DFT results

| Crystal | System | Method | Remark | Molecular adsorption energy (negative if bound) [eV] |
|---|---|---|---|---|
| amorphous SiO2 surface with an OH density of 4.1 nm⁻² | bis(tert-butylimido)bis(dimethylamido)molybdenum adsorbed on a full inhibitor layer of trimethoxy(propyl)silane (bound by Si(nPr)(OMe)3 + H* → SiC5H13O2* + CH4O; 2.8 per nm²), slab cell with a surface area of 1.45 nm² | rev-vdW-DF2//r²SCAN+rVV10 | not checked against measurements; one patch of a glass that a learned potential made; the slab has a lower form | -0.69 |
| clean Ru(0001) surface | bis(ethylcyclopentadienyl)ruthenium adsorbed, slab cell with a surface area of 1.01 nm² | RPBE//r²SCAN+rVV10 | not checked against measurements; crowded by its periodic images; the adsorbed molecule has a nearly broken bond | 0.93 |
| amorphous Al2O3 surface with an OH density of 7.2 nm⁻² | MoOCl4 adsorbed on a full inhibitor layer of butylphosphonic acid (bound by BuPO3H2 + OH* → PC4H10O3* + H2O; 5.4 per nm²), slab cell with a surface area of 1.11 nm² | r²SCAN+rVV10 | not checked against measurements; one patch of a glass that a learned potential made; the reference layer relaxed to a lower form; the slab has a lower form | -0.48 |
| a-Si3N4 slab terminated by NH2 (4.3 nm⁻²) and NH (4.3 nm⁻²) | MoCl5 adsorbed on a full inhibitor layer of benzoic acid (bound by PhCOOH + NH2* → C7H5O2* + NH3; 4.3 per nm²), less one molecule per cell,, slab cell with a surface area of 1.16 nm² | HSE06-D3(BJ)//r²SCAN+rVV10 | not checked against measurements; its electronic state is in doubt; one patch of a glass that a learned potential made; the slab has a lower form | -0.66 |
| amorphous HfO2 surface with an OH density of 6.7 nm⁻² | HfCl4 adsorbed on a full inhibitor layer of iodoethane (bound by EtI → C2H5* + I*; 1.7 per nm²), less one molecule per cell,, slab cell with a surface area of 1.19 nm² | rev-vdW-DF2//r²SCAN+rVV10 | not checked against measurements; includes a rearrangement of the surface; one patch of a glass that a learned potential made | -2.06 |
| clean W(110) surface | tetrakis(dimethylamido)hafnium adsorbed on a full inhibitor layer of methanesulfonic acid (bound by MeSO3H → CH3SO3* + ½ H2; 6.1 per nm²), slab cell with a surface area of 1.48 nm² | rev-vdW-DF2//r²SCAN+rVV10 | not checked against measurements | -0.65 |